crystal	theory	energy change in the hop [eV]	migration barrier [eV]
O migration along the O–Si⁴⁺–O path at the Si(001)/SiO2 interface in the +1 charge state under -1.5% strain (model B, around site 15, Si–O–Si angles 143° and 135°)	PET-MAD (a learned potential)	0.524	0.524
C migration along O-Si⁴⁺-O at the Si(001)/SiO2 interface under -3.0% strain (model B, around site 1, Si-O-Si angles 123° and 150°)	PET-MAD (a learned potential)	-0.496	1.33
interfacial B hop via Si³⁺-O-Si⁴⁺ ((111) Si/SiO2, model A, crossing site 40, θ(Si-O-Si) = 159°)	PET-MAD (a learned potential)	0.131	1.15
Ge hopping along Si⁰-Si³⁺-O at a Si(001)/SiO2 interface, model A (entry 2: Si-Si 2.33 Å, Si-O-Si 124°) at +6.0% strain	r²SCAN (CP2K, relaxed, arrangements: 3)	1.86	2.14